First-principles data

At the PBEsol level, Y2AlInO6 [P21/c] shows a bulk modulus B of 183 GPa.
At the PBEsol level, intermetallic YAu₅ [F4̄3m] shows a bulk modulus B of 145 GPa.